Calculated properties

Ba2Pd2Bi (space group Immm) by r²SCAN+rVV10 → bare conduction-electron plasma energy E_p 3.26 eV, minimum unscreened plasma energy over polarizations 1.51 eV, energy of the lowest plasmon mode 9.31 eV, solar absorptance of an opaque sample 55 %, luminous transmittance of a 10 nm thick film 37 %, hyperbolic spectral bandwidth Δ(ħω) 0.68 eV
calcium nickel antimonide CaNi4Sb12 (space group Im-3, No. 204) by r²SCAN → bare conduction-electron plasma energy E_p 3.49 eV, energy of the lowest plasmon mode 15.73 eV, −ε_1/ε_2 at 633 nm 0.06, solar absorptance of an opaque sample 37 %, luminous transmittance of a 10 nm thick film 18 %, average interband ε₂ between 800 and 2500 nm 44
kappa-Mo4Zr9P by r²SCAN → bare conduction-electron plasma energy E_p 1.84 eV, minimum unscreened plasma energy over polarizations 1.50 eV, energy of the lowest plasmon mode 18.14 eV, solar absorptance of an opaque sample 39 %, luminous transmittance of a 10 nm thick film 16 %, hyperbolic spectral bandwidth Δ(ħω) 0.00 eV
tantalum vanadium boride TaV2B4 (space group Immm, No. 71) by r²SCAN → bare conduction-electron plasma energy E_p 4.92 eV, minimum unscreened plasma energy over polarizations 4.62 eV, −ε_1/ε_2 at 633 nm 0.09, solar absorptance of an opaque sample 41 %, luminous transmittance of a 10 nm thick film 24 %, average interband ε₂ between 800 and 2500 nm 37